Computed values

crystal & space group & theory & remark & ΔH$_f$ [eV atom⁻¹] \\
\hline
TaSn$_2$S$_3$Te$_3$ & P3m1 & r2SCAN & doubtful: it includes the strain energy of another functional's geometry & -0.38 \\